Simulation summary

## rutile SnO2 (No. 136), beryllium substitutional on tin, defect charge -2, Be in a relaxed off-site position, scattering by free carriers excluded, 1e20 defects per cm³, mean over crystal directions
HSE06 (partly with r2SCAN force constants) + T-matrix and Boltzmann transport results
remark: the same calculation in r2SCAN missed its lab check on dopants that give free carriers; the defect's scattering is probably a little low
κ_L (300 K, defect IFC perturbation only): 26.2 W m⁻¹ K⁻¹

## α-cristobalite SiO2(101) with 4.9 single silanols per nm², band of the antisymmetric Si-O stretch of O bonded to two Si (one mode per cell) at the reacting site after the step Si-O-H* + HfCl4 → Si-O-HfCl3* + HCl (earlier: SiCl4 binds at O-H and loses Cl as HCl, then H2O replaces the grafted group's Cl with OH, releasing HCl (three times)), 1.6 nm² cell
rev-vdW-DF2 results
remark: not checked against measurements; the product may have lower forms
infrared intensity I_⊥ (per cell, field perpendicular to the surface plane): 250 km/mol

## diffusion of Cl along the Cu(111)–Ru(0001) coincidence boundary, commensurate 13:12 supercell, rotated 16.1°, with Ru strained -2.7%/-2.7%
DFT-PBEsol results
remark: the same calculation in r2SCAN missed its lab check; an idealized interface
diffusion barrier of the Cl_CuV_Cu pair along [-101]: 1.53 eV
diffusion barrier of the Cl_CuV_Cu pair along [1-21]: 1.53 eV
activation energy for migration of the Cl interstitial or interstitialcy along [-101]: 1.19 eV
activation energy for migration of the Cl interstitial or interstitialcy along [1-21]: 1.19 eV

## Pd2Al3 intermetallic (No. 164), free-standing 3 nm thick (10-10) film, 25 atomic layers thick, Al-terminated top and bottom, current in the [1-210] direction at 300 K
PBEsol + non-self-consistent spin-orbit coupling on rescaled r2SCAN geometries results
remark: not checked against measurements
width-normalized ballistic conductance at ΔE_F = -0.2 eV: 19.7 G₀/nm
width-normalized ballistic conductance at ΔE_F = -0.1 eV: 19.2 G₀/nm
width-normalized ballistic conductance at ΔE_F = +0.1 eV: 18.7 G₀/nm
width-normalized ballistic conductance at ΔE_F = +0.2 eV: 19.9 G₀/nm

## amorphous In-Ga-Zn oxide (In:Ga:Zn = 4:1:1), O atom (bonded to 4 In; 2.83 Å from the defect) at an O vacancy (charge 0; the missing O was bonded to 3 In and 1 Zn; nearest metals In at 1.9 Å, In at 2.2 Å, Zn at 2.5 Å, In at 2.6 Å and Ga at 3.2 Å)
HSE06 on r2SCAN geometries results
remark: such values missed their lab check; a learned potential made the glass
¹⁷O C_Q: 2.89 MHz

## gaseous InCl3(NHMe2), name: trichloro(dimethylamine)indium
binary-encounter-Bethe (BEB) theory on G0W0 levels//ωB97X-D3(BJ) results
remark: not checked against measurements
electron-impact total ionization cross section (TICS) at 12 eV: 0.474 Å²
electron-impact total ionization cross section (TICS) at 15 eV: 3.22 Å²
electron-impact total ionization cross section (TICS) at 20 eV: 8.27 Å²
electron-impact total ionization cross section (TICS) at 30 eV: 15.3 Å²
electron-impact total ionization cross section (TICS) at 50 eV: 21.2 Å²
electron-impact total ionization cross section (TICS) at 70 eV: 22.4 Å²

## anatase TiO2 (I41/amd) doped with Hf on 1.56% of the Ti sites (4.6×10²⁰ cm⁻³), periodic dopants in the neutral charge state, lattice vectors of the r2SCAN-relaxed undoped host, spin-orbit effects omitted
DFT (r2SCAN) results
remark: not checked against measurements
number of free charge carriers in the host bands per impurity atom: 0.00

## sinoite (Si2N2O), scandium substitutional on silicon, charge 0, spin 1/2, about C1 symmetry, nucleus: Si with 1 O at 1.62 Å and 3 N at 1.71 to 1.75 Å, 1.75 Å from the atom with the most spin
DD-PBE0 on HSE06 geometries results
integrated spin magnetization in the atom's Voronoi volume: 0.001 electrons

## transfer of one hydrogen atom from CH3CH2OH* to the surface, leaving CH2CH2OH*, on Ir(111) initially covered with 1.9 EtCp groups/nm², periodic surface cell of 1.61 square nanometres
rev-vdW-DF2 results
remark: this method missed its lab check on clean surfaces' barriers; any barrier to entering the layer is left out
transition-state energy relative to the gas-phase reactant: 0.19 eV

## O-deficient site (V_O) with 2 F added, close to the a-Al2O3/a-SiO2 interface, within non-crystalline SiO2, 1.7 Å from interface no. 1
hybrid DFT (HSE06) results
remark: one site in one model; shallow levels aren't counted; includes a wider rearrangement of the stack; its depth differs with its charge
most stable defect charge state with the Fermi energy at the amorphous Al2O3 valence-band edge: 2 e
stable charge state at the CBM of amorphous Al2O3: 0.00 e

## single Cl atom, free-standing graphene, 21.8° tilt grain boundary of 5- and 7-rings
HSE06-D3(BJ) on r2SCAN+rVV10 geometries results
remark: r2SCAN+rVV10 missed the one such barrier measured; bonds of the sheet break open; partly strain, at r2SCAN+rVV10's lattice constant
energy at the permeation saddle point (free-atom limit taken as zero): 7.84 eV
transition-state energy for passing through the sheet, relative to ½ Cl2: 9.16 eV
transition-state energy for passing through, relative to an adatom on the pristine sheet: 8.52 eV

## sapphire (Al2O3), silicon-yttrium pair (Si_{Al}–Y_{Al}), charge 0, spin 1/2, about C3 symmetry, nucleus: Si with 3 O at 1.71 Å, part of the defect and with the most spin
hybrid DFT (HSE06) results
remark: this charge is never the stable one; the isotropic part lacks core polarization
²⁹Si A-tensor principal component of least magnitude: -1823 MHz
middle principal silicon-29 HFC value by magnitude: -1823 MHz
²⁹Si A-tensor eigenvalue of greatest magnitude: -1973 MHz